First-principles data

AlMgZr2 in Pmmm, #47, at the lattice parameters of Zr2ZnAl
functional: r2SCAN meta-GGA
electron-phonon coupling strength λ: 0.530
electron mean free path λ (300 K): 4.316 nm

ordered W0.5Mo0.5Rh in Cmmm, #65
functional: r2SCAN meta-GGA
electron-phonon coupling strength λ: 0.356
electron mean free path λ (300 K): 12.66 nm

ZnSrBaGe in Amm2, #38, at the lattice parameters of BaSrSnGe
functional: DFT (PBEsol)
remark: doubtful
electron-phonon coupling strength λ: 0.827
electron mean free path λ (300 K): 1.739 nm

MgSr2Ba in Fm-3m, #225
functional: DFT (PBEsol)
remark: doubtful: two programs disagree under PBEsol
electron-phonon coupling strength λ: 0.334

Sn2Zr in Fddd, #70
functional: DFT (PBEsol)
electron-phonon coupling strength λ: 0.260
electron mean free path λ (300 K): 12.78 nm

AgPtTa6 in Pm-3, #200
functional: DFT (PBEsol)
remark: doubtful
electron-phonon coupling strength λ: 2.179
electron mean free path λ (300 K): 0.877 nm

ZnRh2Ti in Fm-3m, #225
functional: r2SCAN meta-GGA
electron-phonon coupling strength λ: 0.067
electron mean free path λ (300 K): 37.34 nm

V6CN5 in Amm2, #38, at the lattice parameters of Ta6CN5
functional: r2SCAN meta-GGA
electron-phonon coupling strength λ: 0.274
electron mean free path λ (300 K): 5.945 nm

Pd in Fm-3m, +2.4% uniaxial strain along [110]
functional: r2SCAN meta-GGA
electron-phonon coupling strength λ: 0.404
electron mean free path λ (300 K): 7.395 nm

ordered Hf0.25Ti0.75N in Pmm2, #25
functional: DFT (PBEsol)
electron-phonon coupling strength λ: 0.383
electron mean free path λ (300 K): 7.495 nm

inverse perovskite InSc3N
functional: DFT (PBEsol)
electron-phonon coupling strength λ: 0.157
electron mean free path λ (300 K): 10.86 nm

PdPtYLa in Amm2, #38
functional: r2SCAN meta-GGA
electron-phonon coupling strength λ: 0.343
electron mean free path λ (300 K): 6.861 nm

Ga2InAuBa in Imm2, #44, at the lattice parameters of BaZnInGa2
functional: DFT (PBEsol)
electron-phonon coupling strength λ: 0.481
electron mean free path λ (300 K): 7.889 nm

Cu2Si in Cmcm, #63
functional: r2SCAN meta-GGA
electron-phonon coupling strength λ: 0.269
electron mean free path λ (300 K): 16.76 nm

AlTi2N MAX phase, applied [0001]–[11-20] shear of +1.12%
functional: DFT (PBEsol)
electron-phonon coupling strength λ: 0.267
electron mean free path λ (300 K): 8.551 nm

Al3Co in Cmcm, #63
functional: r2SCAN meta-GGA
electron-phonon coupling strength λ: 0.314
electron mean free path λ (300 K): 8.908 nm

ordered Zr0.5Hf0.5N in Pmma, #51
functional: r2SCAN meta-GGA
electron-phonon coupling strength λ: 0.428
electron mean free path λ (300 K): 8.109 nm

NbW2C2Si in Cm, #8
functional: DFT (PBEsol)
remark: doubtful
electron-phonon coupling strength λ: 1.155
electron mean free path λ (300 K): 1.379 nm

TiSc2C2 in C2/c, #15
functional: DFT (PBEsol)
remark: doubtful
electron-phonon coupling strength λ: 0.264
electron mean free path λ (300 K): 4.916 nm

InMgZr2 in Pmmm, #47, at the lattice parameters of Zr2ZnIn
functional: r2SCAN meta-GGA
electron-phonon coupling strength λ: 0.377
electron mean free path λ (300 K): 6.709 nm

TaMo2 in Fd-3m
functional: DFT (PBEsol)
remark: doubtful
electron-phonon coupling strength λ: 1.326
electron mean free path λ (300 K): 1.348 nm

Al4Pd2Zn in Cmmm, #65
functional: r2SCAN meta-GGA
electron-phonon coupling strength λ: 0.357
electron mean free path λ (300 K): 14.83 nm

InTi2C MAX phase, (10-10)-plane biaxial strain: +2.4%
functional: r2SCAN meta-GGA
electron-phonon coupling strength λ: 0.142
electron mean free path λ (300 K): 16.42 nm

TiW2 in Cmmm, #65, at the lattice parameters of W2Mo
functional: DFT (PBEsol)
electron-phonon coupling strength λ: 0.600
electron mean free path λ (300 K): 4.990 nm

YAuZnIn in F-43m, on the lattice of ScAuZnIn
functional: r2SCAN meta-GGA
electron-phonon coupling strength λ: 0.363
electron mean free path λ (300 K): 11.18 nm

MoTiSi in Fmmm, #69, at the lattice parameters of ZrMoSi
functional: r2SCAN meta-GGA
remark: doubtful
electron-phonon coupling strength λ: 0.958
electron mean free path λ (300 K): 1.468 nm

MoGeSi in Imm2, #44, at the lattice parameters of TiGeSi
functional: DFT (PBEsol)
electron-phonon coupling strength λ: 0.912
electron mean free path λ (300 K): 2.931 nm

IrCoSi2 in Pmn21
functional: r2SCAN meta-GGA
remark: doubtful
electron-phonon coupling strength λ: 0.411
electron mean free path λ (300 K): 3.068 nm

face-centered cubic Au, +3% [110] uniaxial strain
functional: DFT (PBEsol)
electron-phonon coupling strength λ: 0.174
electron mean free path λ (300 K): 35.42 nm
experiment: unstrained Au (Fm-3m): electron–phonon coupling constant 0.13 (femtosecond pump-probe reflectivity)

RuHfK2O6 in Fm-3m, #225, at the lattice parameters of K2NbRuO6
functional: r2SCAN meta-GGA
electron-phonon coupling strength λ: 0.142
electron mean free path λ (300 K): 12.59 nm

Zr3YN4 in Cmmm, #65
functional: DFT (PBEsol)
electron-phonon coupling strength λ: 0.569
electron mean free path λ (300 K): 6.759 nm

AlTa in Cmmm, #65
functional: r2SCAN meta-GGA
electron-phonon coupling strength λ: 0.256
electron mean free path λ (300 K): 15.71 nm